DFT results

Compound, Symmetry, Case, Method, Remark, Result
five-coordinate site of GaF3(01-12), -, "reaction Ga* + 3 F* + 2 HBr(g) → Ga vacancy + GaFBr2(g) + 2 HF(g) at a top Ga atom (originally bonded to 5 F), 2.01 nm² cell", HSE06-D3(BJ)//r2SCAN+rVV10, r2SCAN+rVV10 missed its lab check on which materials etch, ΔE_rxn per atom removed (overall reaction) 3.00 eV
rutile GeO2 (P42/mnm) with Hf on 2.08% of the Ge sites (7.5×10²⁰ cm⁻³), -, "periodic array of neutral dopants, at the undoped r2SCAN lattice, no spin-orbit coupling", TASK on r2SCAN geometries, not checked against measurements, "second Hf d level from the bottom in the conduction band, centroid E − E_VBM 6.34 eV; onset of the second-lowest Hf d-derived conduction-band level above the VBM 6.26 eV; highest energy of the second Hf d-like level from the bottom in the conduction band above the top of the valence band 6.59 eV; occupation of the second-lowest conduction-band Hf d level 0.0 %; fraction of the second-lowest Hf d conduction-band state localized on Hf 32 %"
zinc-blende ZnSe, F-43m, "As_Se center, net spin 1 μB at charge 0 and 0 μB at charge -1", r2SCAN meta-GGA, -, configuration coordinate displacement ΔQ for the 0/-1 transition 2.25 amu^½ Å; peak atomic displacement for the 0/-1 charge-state pair 0.11 angstrom
"Si_2O≡Si• dangling bond with added OH, near the HfSiO4/Si(001) interface", -, "0.7 Å into the Si from interface 1, the upper (001) face of Si against HfSiO4", HISS, "one site in one model; the site was built around H, so may be tight; a lower structure may be missing; not checked against measurements", "ΔE_rxn for passivation against O2 and H2 molecules at a mid-gap EF of Si (negative exothermic) -4.79 eV; defect passivation energy with H2O as the reactant and 1/2 H2 as the byproduct (Fermi energy at the center of the silicon bandgap, negative if exothermic) -2.04 eV"
wurtzite AlN, P63mc, "S_N–Zr_Al center, charge +1, spin 1/2, about Cs symmetry, nucleus: S with 3 Al at 2.20 Å and 1 Zr at 2.44 Å, part of the defect, 2.44 Å from the atom with the most spin", r2SCAN on HSE06 geometries, -, ³³S NQCC 2.90 MHz; net unpaired spin inside the atomic Voronoi polyhedron 0.068 electrons
TiSi2O6 in non-crystalline form, -, one N2 molecule, transition-state theory on r2SCAN on r2SCAN+rVV10 geometries, not checked against measurements; a learned potential made the glass; uncertain by an order of magnitude or more; a real film may be far more permeable, "log10 of the permeation coefficient in mol/(m·s·Pa) (low-pressure limit, 25 °C, median of 5 cells) -38.8; log10 of the permeation coefficient in mol/(m·s·Pa) (low-pressure limit, 200 °C, median of 5 cells) -30.1; log10 of the permeation coefficient in mol/(m·s·Pa) (low-pressure limit, 400 °C, median of 5 cells) -25.7; log10 of the permeation coefficient in mol/(m·s·Pa) (low-pressure limit, 900 °C, median of 5 cells) -21.1"
a-In-Ga-O (cation ratio In:Ga = 1:2), -, "In atom (bonded to 5 O at 2.10 to 2.26 Å), defect-free, quenched sample 8", LAK on r2SCAN geometries, "such values missed their lab check, which had only other elements; a learned potential made the glass", quadrupole coupling constant C_Q of ¹¹⁵In 149 MHz
O_i near the interfaces of Hf0.5Zr0.5O2 with a SiO2 interlayer on Si(001), -, "0.1 Å into the amorphous Hf0.5Zr0.5O2 from interface 2, the first interface of SiO2 with Hf0.5Zr0.5O2, bonded to 1 Si + 2 Zr at charge 0, bonded to 1 Si + 2 Zr at charge -2", HISS, one site in one model; shallow levels aren't counted; the defect moves or rebonds away from this site; its depth differs with its charge, charge state stable for all Fermi levels in the Si band gap -2 e
O solute atom at a CSL interface of Cu(111) and Mo(110), -, "one solute atom per 1.11 nm², matched at 10:8 surface cells, rotated by 5.3°, Mo strained by 0.3% and -1.7%", r2SCAN meta-GGA, "not checked against measurements; an idealized interface, with no sites tried inside the Mo", "segregation energy at the most stable site, relative to an interstitial site in bulk Cu (negative = favorable segregation) -1.61 eV"
InP, F-43m, "struck In lattice atom, bonded to 4 P, 144-atom cell at 0 K, kicked along [0.34 0.92 -1], 49° from pointing at a bonded neighbour, on a line that passes 1.0 Å from the In atom 4.0 Å ahead", r2SCAN molecular dynamics, not checked against measurements, TDE for any surviving defect 13.7 eV; threshold displacement energy for Frenkel pair formation (not necessarily involving the struck atom) 13.7 eV
SiI on the Ni/Si-terminated (111) surface of NiSi at an initial O coverage of 13.0 atoms nm⁻², -, 1.16 nm² cell, rev-vdW-DF2, the surface itself rearranges; the layer rearranges into a lower form than its reference; an adsorbed state may be short-lived; the layer has a lower arrangement that the search missed; may include a further rebuilding of the surface, net Bader charge of the adsorbate 0.46 e; adsorbate-induced work function change 0.00 eV; highest harmonic wavenumber of the adsorbate 407 1/cm
a-Ga-Zn-O (cation ratio Ga:Zn = 1:2), -, "O atom (bonded to 3 Ga and 1 Zn at 1.88 to 2.12 Å), defect-free, quenched sample 4", LAK on r2SCAN geometries, such values missed their lab check; a learned potential made the glass, ¹⁷O C_Q 2.76 MHz
reaction Ir(C2H4)2(acac)* → Ir(C2H4)(acac)* + C2H4* on Ir(211) precovered with 2.2 Si per nm², -, "1.82 nm² cell, acac: acetylacetonate", RPBE//rev-vdW-DF2, "an adsorbed state may be short-lived; only an estimate, as no saddle converged", forward activation barrier from the adsorbed reactant 0.66 eV
AlV2C, P63/mmc, "bound O–vacancy pair, with the vacancy on the V site,, O next to 3 Al and 1 V, including the vacancy's formation, O taken from H2O with release of H2, removed V referred to the pure element", r2SCAN+rVV10 on rescaled r2SCAN geometries, not checked against measurements, dissolution energy neglecting zero-point vibrations 2.53 eV; dissolution energy with r2SCAN zero-point correction 2.32 eV
"wz-AlN:Sr,Zr with 12.5% Sr and 12.5% Zr as percentages of all cation sites", -, "stress-free, one quasi-random Al36Sr6Zr6N48 cell, uniform polarization reversal through the layered hexagonal structure", r2SCAN+rVV10, not checked against measurements, "polarization switching barrier 211.4 meV per formula unit; reaction energy of polarization switching, E_final − E_initial, without dopant rearrangement -15.4 meV per formula unit; spontaneous polarisation along c, taken as half the switched charge 117.8 μC cm⁻²"
sapphire (Al2O3), -, "Ca_Al–Hf_Al center, charge 0", r2SCAN meta-GGA, -, average net Bader charge of 3 oxygen atoms at a distance of 1.6 Å from the defect centre -1.53 e; average net Bader charge of 3 oxygen atoms at a distance of 2.8 Å from the defect centre -1.62 e; average net Bader charge of 2 aluminum atoms at a distance of 2.9 Å from the defect centre 2.51 e; average net Bader charge of 3 oxygen atoms at a distance of 3.0 Å from the defect centre -1.56 e; average net Bader charge of 3 aluminum atoms at a distance of 3.0 Å from the defect centre 2.51 e; average net Bader charge of 2 oxygen atoms at a distance of 4.6 Å from the defect centre -1.67 e
elementary step SiH3Cl* → SiH3* + Cl* on Si-terminated WSi2(112) (tetragonal phase) at an initial Cl* coverage of 8.0 nm⁻², -, 1.24 nm² cell, harmonic transition-state theory on RPBE//rev-vdW-DF2, "the surface itself rearranges; the layer has a lower arrangement that the search missed; may include a further rebuilding of the surface; the reactant is unbound in this method, so this means little", "log10(k1/s⁻¹), forward step, T = 200 °C -20.0; log10(k1/s⁻¹), forward step, T = 300 °C -14.6; log10(k1/s⁻¹), forward step, T = 400 °C -10.7"
β-Si3N4, P63/m, "Ge on Si's site next to Ge on Si's site, charge -1, spin 1/2, about C1 symmetry, nucleus: Si with 4 N at 1.73 to 1.74 Å, 4.51 Å from the atom with the most spin", r2SCAN on HSE06 geometries, this charge is never the stable one; the isotropic part lacks core polarization, isotropic hyperfine constant a(²⁹Si) -20.8 MHz; anisotropic ²⁹Si hyperfine constant b (A∥ = a + 2b) -0.96 MHz
monoclinic ZrO2, -, "Cl_O–Ge_Zr center, charge 0, spin 1/2, on the O site with 3 Zr at a mean 2.09 Å, about C1 symmetry, nucleus: Ge with 4 O at 1.82 to 2.16 Å and 1 Cl at 2.43 Å, part of the defect and with the most spin", r2SCAN on HSE06 geometries, "this charge is never the stable one; the sign means little, as η is near 1", ⁷³Ge quadrupolar coupling constant -31.0 MHz
aqueous-phase Sn–O bond scission in the SnO2 cluster model Sn(OH)3-OSn(OH)3 by HO2⁻ without O–O cleavage in the anion, -, "3 further explicit waters, etchant at 1 mol/L, a path on which the metal first binds the new group", r2SCAN-D4/SMD//B3LYP-D4, "this method missed its lab check; includes the metal's uptake of water; the metal may hold too few waters; forms with a further bridge, which can be much lower, were left out", "reactant-complex free energy at 25 °C, referenced to the free reactants -133.5 kJ mol⁻¹; G_rel of the 1st TS (forming Sn–O bond, 25 °C, zero at separated reactants) -128.5 kJ mol⁻¹; relative free energy ΔG of IM1 at 25 °C (bond still intact, new ligand other than water at the metal centre, separated reactants taken as zero) -158.1 kJ mol⁻¹; ΔG(IM2) relative to isolated reactants (bond unbroken, new metal-bound group other than H₂O, T = 25 °C) -152.0 kJ mol⁻¹; free energy of the product complex with respect to the isolated reactants at 25 °C -119.5 kJ mol⁻¹"
amorphous oxide with a metal composition of In:Ga:Zn = 2:3:1, -, "In atom (bonded to 4 O; 3.83 Å from the defect) at interstitial H (charge -1; as a hydroxyl; nearest metals Ga at 2.3 Å, Zn at 2.5 Å, Zn at 2.8 Å, Ga at 2.9 Å and In at 2.9 Å)", HSE06 on r2SCAN geometries, "such values missed their lab check, which had only other elements; a learned potential made the glass; it may ionize in a larger cell; metals trap two of the electrons, and in HSE06 such forms are almost never as stable as charge +1; the sign means little, as η is near 1", quadrupole coupling constant C_Q of ¹¹⁵In -122 MHz
a-In-Zn-O (cation ratio In:Zn = 2:1), -, "In atom (with a share of the trapped electrons; neighbours O at 2.09, 2.15, 2.21 and 2.34 Å; nearest metal Zn at 2.93 Å; 2.01 Å from the defect) at an O vacancy (charge 0; the missing O was bonded to 4 In; nearest metals In at 2.0 Å, In at 2.0 Å, In at 2.5 Å, In at 2.6 Å and In at 3.3 Å)", LAK on r2SCAN geometries, "such values missed their lab check, which had only other elements; a learned potential made the glass; it may ionize in a larger cell; includes a lasting rearrangement of the glass", quadrupole coupling constant C_Q of ¹¹⁵In 118 MHz; electric field gradient asymmetry parameter 0.75
prereaction complex for gas-phase formation of PtH(SiHCl2)(CH3)2(CO) from Pt(CH3)2(CO) and SiH2Cl2 by oxidative addition (OA), -, singlet, r2SCAN-D4//ωB97X-D3(BJ), not checked against measurements, ΔH(298 K) relative to separated reactants -48.0 kJ mol⁻¹
m-phase ZrO2 (P21/c) containing lanthanum at 3.12% and vanadium at 3.12% of all cations, -, "stress-free, one quasi-random Zr30LaVO64 cell", GGA-PBEsol, not checked against measurements, total energy difference with respect to the polar Pca2_1 polymorph -37.9 meV per formula unit